With r2SCAN, we obtain for substitutional La on the Zr site in ZrSiO4 (zirconium orthosilicate) (I4_1/amd, #141) (q = -1) (remark: such values missed their lab check, which had only other elements) an initial-state Zr 3d core-level binding-energy shift relative to the perfect crystal, averaged over 4 atoms 3.7 Å from the defect center of -0.29 eV.
With r2SCAN, we obtain for the Sr–F complex (Sr(Zr)–F(i)) in baddeleyite (zirconium oxide) (q = -3) (remark: such values missed their lab check, which had only other elements) an initial-state Zr 3d core-level binding energy shift relative to the pristine crystal for an atom 2.8 Å from the defect center of -0.56 eV, an initial-state Zr 3d core-level binding energy shift relative to the pristine crystal for an atom 3.2 Å from the defect center of -0.29 eV and an initial-state Zr 3d core-level binding energy shift relative to the pristine crystal for an atom 3.8 Å from the defect center of -0.41 eV.